Y6Bi3TeSe2 (C2/m), (010) surface, 19.2 Å film / BEEF-vdW (remark: doubtful: it includes the strain energy of another functional's geometry) / surface energy per unit area 0.9 J/m2
strontium gallium germanide Sr2Ga2Ge (C2/m), (010) surface plane, 8.4 Å thick layer / r²SCAN / surface energy per unit area 0.8 J/m2